{"compound": "Ce₂CdO₂Se₂", "space_group": "P4₂/nmc", "method": "r2SCAN", "μ_Ce [Bohr magnetons]": 0.92}
{"compound": "K2AmO3", "space_group": "C2/m", "method": "r2SCAN", "μ_Am [Bohr magnetons]": 4.66}
{"compound": "Rb₃Ce₃USe₈", "space_group": "R3̄m", "method": "r²SCAN+rVV10", "μ_Ce [Bohr magnetons]": 1.01, "μ_U [Bohr magnetons]": 2.00}
{"compound": "K₆FeF₁₂", "space_group": "R3̄", "method": "r²SCAN+U", "μ_Fe [Bohr magnetons]": 4.11}
{"compound": "Ba3NS", "space_group": "C2/c", "method": "r²SCAN+rVV10", "μ_N [Bohr magnetons]": -0.01}
{"compound": "Fe(CF₃SO₃)₂·6H₂O", "space_group": "P1̄", "method": "r²SCAN+U+rVV10", "μ_Fe [Bohr magnetons]": 3.51}
{"compound": "Ba₂YbTaO₆", "space_group": "R3̄", "method": "r2SCAN", "μ_Yb [Bohr magnetons]": 0.94}
{"compound": "CeNiBeP₂", "space_group": "I4̄m2", "method": "r2SCAN", "μ_Ce [Bohr magnetons]": 0.85}
{"compound": "Na₃GdF₇", "space_group": "P1", "method": "r2SCAN", "μ_Gd [Bohr magnetons]": 6.83}
{"compound": "PdV4S8", "space_group": "I-4m2", "method": "r2SCAN", "μ_V [Bohr magnetons]": 1.36}
{"compound": "inverse spinel CuFe2O4", "space_group": "Imma", "method": "r²SCAN+U", "μ_Cu [Bohr magnetons]": 0.63}
{"compound": "Rb₄PuO₅", "space_group": "I4/m", "method": "r2SCAN", "μ_Pu [Bohr magnetons]": 2.02}
{"compound": "NaSr2AmTi4O12", "space_group": "P-42m", "method": "r2SCAN", "μ_Am [Bohr magnetons]": 5.55}
{"compound": "Na2Ce2US6", "space_group": "C2/m", "method": "r²SCAN+rVV10", "μ_Ce [Bohr magnetons]": 0.98, "μ_U [Bohr magnetons]": 1.92}
{"compound": "barium vanadium sulfide", "space_group": "Cc", "method": "r2SCAN", "μ_V [Bohr magnetons]": 0.90}
{"compound": "CoFeTe4", "space_group": "P21/c", "method": "r2SCAN", "μ_Co [Bohr magnetons]": 1.09, "μ_Fe [Bohr magnetons]": 2.33}